DFT results

PBEsol run on MgBr2 (P42/mnm) finished: mean electronic relative permittivity = 3.660